First-principles data

monoclinic In₅GeSe₃S in #8 by PET-OMat-S (machine-learned potential) => mean atomic volume 24.9 Å3/atom
hexagonal VCo₇ in #187, Fe_Co (site 2 of 3), on 1 of 21 sublattice sites by PET-OMat-S (machine-learned potential) => substitutional energy 0.12 eV